DFT results

crystal; symmetry; system; method; remark; result; experiment
CsSbCl₄; P2/c, No. 13; -; DD-r2SCANH with spin-orbit coupling; -; calculated Eg 5.47 eV; -
SrZn₂O₃; Pnma, No. 62; -; r2SCAN; -; B0 111 GPa; -
BaNd2O4; Pnma; -; r2SCAN, of the electrons alone, at long wavelengths; -; "refractive index 2.051; Δn 0.045"; -
Hf₃Ni₃Sb₄ (3 1 0) surface; I4̄3d, No. 220; no spin; r2SCAN+rVV10; may be polar; surface formation energy 1.70 J m-2; -
BaNi₂Al₃; Cmcm, No. 63; -; r2SCAN; -; net magnetization 0.00 μ_B/atom; -
Sc₂AuGe; P2₁/m, No. 11; -; r2SCAN; -; "volumetric mass density 7.49 g cm⁻³; E_hull (compound itself excluded from the hull) 40 meV atom⁻¹; crystal binding energy relative to isolated atoms 4.69 eV atom⁻¹; electronic density of states at the Fermi level N(EF) 0.68 per eV per atom"; -
Sr₁₆RuV₇O₃₂; P4/mmm, No. 123; -; r2SCAN+U; -; net magnetization 0.02 μ_B/atom; -
NaBi5Ta4O18; Cm; -; HSE06; -; calculated Eg 4.12 eV; -
Sr2Pt4As2P; I-4m2; (114) surface; RPBE; on (114), nearest to Pt; RPBE activation energy for H₂ dissociation from the gas phase 0.22 eV; -
ScVO₄; P2/c, No. 13; -; HSE06; -; ΔEf -2.92 eV atom⁻¹; -
CoWTeO6; P21212; -; r2SCAN+U+rVV10; -; B0 75 GPa; -
TmAgW₂O₈; P2/c, No. 13; -; HSE06; 4f moments left out; net magnetization 0.00 μ_B/atom; -
Ta₅₄Be; P4/mmm, No. 123; no spin; r2SCAN; -; calculated Eg 0.00 eV; -
LaAsTe (1 1 1) surface; Pnma, No. 62; -; r2SCAN+rVV10; -; "electron affinity at the semilocal level 3.92 eV; semilocal ionization energy 4.15 eV"; -
FeSiB; C2/m, No. 12; -; r2SCAN; -; ΔEf -0.18 eV atom⁻¹; -
Ba8Ag7CuTe8F8; I-4m2; -; r2SCAN+rVV10; -; atomic volume 24.3 Å³/atom; -
Hg2GeSe4; I-4; -; r2SCAN+rVV10; -; "volumetric mass density 7.09 g cm⁻³; E_hull (compound itself excluded from the hull) -15 meV atom⁻¹; crystal binding energy relative to isolated atoms 2.61 eV atom⁻¹"; density = 7.2 g/cm³ (tetragonal, low-temperature modification, calculated from X-ray cell)
Na2AgF4; P21/c; (010) surface; r2SCAN; -; surface formation energy 0.34 J m-2; -
RbY₂AgS₄; Cmcm, No. 63; -; r2SCAN+rVV10; -; net magnetization 0.00 μ_B/atom; -
K₂ZnS₂; Ibam, No. 72; -; r2SCAN+rVV10; -; "shear modulus 13 GPa; elastic modulus 35 GPa"; -
Lu3SnC; Pm-3m; (310) surface; r2SCAN+rVV10; -; surface formation energy 1.69 J m-2; -
TiIn₂₃Al₈P₃₂; P4̄2m, No. 111; -; r2SCANh; -; atomic volume 24.1 Å³/atom; -
Dy₂MgZrO₆; P2₁/c, No. 14; neutral O-site vacancy; r2SCAN; 4f moments left out; total magnetic moment change ΔM upon vacancy formation 0.00 Bohr magnetons; -
ZrTaP (2 1 0) surface; Pnma, No. 62; -; r2SCAN; -; "Ead of H using r²SCAN -1.23 eV; r²SCAN adsorption energy of OH -2.057 eV; r2SCAN adsorption energy of H relative to that of OH 0.82 eV"; -